{"formula": "m-HfO₂(1̄11) with surface hydroxyls present as bridging OH (2.3 nm⁻²) and terminal OH (2.3 nm⁻²)", "case": "tricarbonyl(2,3-dimethylbutadiene)ruthenium adsorbed, 1.31 nm² cell", "xc": "r2SCAN+rVV10", "nearest-neighbor distance from the molecule's O to surface Hf [Å]": 2.48, "net Bader charge on the adsorbed molecule [e]": 0.01}